Q: What does DFT-PBE give for Ag2Cu3Al5 (C2/m, #12)?
A: The computed band gap is 0.00 eV.